When a surface Hf atom (bonded to 6 O, and to O of the adsorbate; 1.2 Å below the adsorbate-free surface's top heavy atom) beside intact adsorbed HCOOH on clean monoclinic HfO2(001) slab (0.95 nm⁻² coverage) is calculated with PBEsol ΔSCF on r²SCAN+rVV10 geometries (remark: its lab check passed, but had no case like this; the surface is metastable, as it has a lower form; at best metastable, as a reacted form is lower; a bond of the surface opens; less sure for a transition metal in a compound), the Hf 4f7/2 binding energy shift relative to the substrate peak is 0.15 eV. We ran r²SCAN ΔSCF on r²SCAN+rVV10 geometries on a Hf atom (in C16H41HfN4; bonded to 4 N, and to O of the surface) of reacted Hf(NEt2)4 (turned into C16H41HfN4 (with H from the slab, on O)) on hydroxyl-covered monoclinic ZrO2(-111) with a bridging OH density of 4.5 × 10¹⁴ cm⁻² (0.56 nm⁻² coverage) (remark: not checked against measurements; other products may be lower; less sure for a transition metal in a compound) and found that its core-level Hf 4f7/2 binding-energy shift (relative to Hf bonded to 4 N in gaseous Hf(NEt2)4) is 0.02 eV, its initial-state part of the Hf 4f7/2 shift (relative to Hf bonded to 4 N in gaseous Hf(NEt2)4) is 0.80 eV and its final-state (screening) part of the Hf 4f7/2 shift (relative to Hf bonded to 4 N in gaseous Hf(NEt2)4) is -0.78 eV. We ran r²SCAN ΔSCF on r²SCAN+rVV10 geometries on a Hf atom (bonded to 4 N, and to 2 Ir of the surface) of intact adsorbed Hf(NEtMe)4 on bare Ir(111) slab (0.63 nm⁻² coverage) (remark: not checked against measurements; less sure for a transition metal in a compound) and found that its core-level Hf 4f7/2 binding-energy shift (relative to Hf bonded to 4 N in gaseous Hf(NEtMe)4, after adding the adsorbate-free surface's work function) is 0.63 eV, its initial-state part of the Hf 4f7/2 shift (relative to Hf bonded to 4 N in gaseous Hf(NEtMe)4, after adding the adsorbate-free surface's work function) is 2.61 eV and its final-state (screening) part of the Hf 4f7/2 shift (relative to Hf bonded to 4 N in gaseous Hf(NEtMe)4, after adding the adsorbate-free surface's work function) is -1.98 eV.